Computed values

Q: What does r2SCAN-D4//ωB97X-D3(BJ) give for the gas-phase silylation TiBr4 + Si2Cl6 → Ti(SiCl3)Br3 + SiBrCl3 (remark: not checked against measurements)?
A: The heat of reaction ΔH at 298 K is 86.9 kJ/mol.

Q: What does r2SCAN+rVV10//PBE0-D3(BJ) give for the gas-phase reaction Al(N(CH3)2)Cl2 → Al(CH3NCH2)Cl2 + H (remark: not checked against measurements)?
A: The ΔH_rxn at 298 K is 364.5 kJ/mol.